[r²SCAN] monoclinic BaLuF5 (C2/c): electron mass parallel to the b-axis = 0.56 m_e, electron effective mass along a direction 16° from [100] = 0.60 m_e, conduction-band effective mass at 16° from the normal to the (001) plane = 0.63 m_e